When PuCa2O5 (space group #15) is calculated with hybrid DFT (HSE06), the calculated minimum direct band gap is 2.97 eV. We ran DFT (r2SCAN) on BaPoTeO6 (space group P312) and found that its calculated minimum direct band gap is 3.66 eV and its calculated electronic band gap Eg with SOC included is 2.77 eV. When Mg2Ag2TeO6 (space group #12) is calculated with hybrid DFT (HSE06), the calculated minimum direct band gap is 2.82 eV, the calculated electronic band gap Eg with SOC included is 2.61 eV and the calculated min. direct gap (incl. SOC) is 2.81 eV. When Mn2F7 (space group #15) is calculated with hybrid DFT (HSE06), the calculated minimum direct band gap is 0.57 eV.